DFT results

When V3Mo2Cr4 [P-3m1] (at 20 GPa) is calculated with BEEF-vdW, the average volume per atom is 12.2 Å³ per atom. When CSe₂ (carbon diselenide) [P4₂/mnm] (under 2 GPa) is calculated with rev-vdW-DF2, the average volume per atom is 25.6 Å³ per atom. We ran MACE-MPA-0+D3(BJ) (machine-learned potential) on Ag₃CuS₈Si₂Zn₂ [P1] (+2% uniaxial strain parallel to [010]) and found that its average volume per atom is 20.0 Å³ per atom. When Cd₂Hg₃S₂Te₃ [Cm] is calculated with r2SCAN, the average volume per atom is 31.2 Å³ per atom.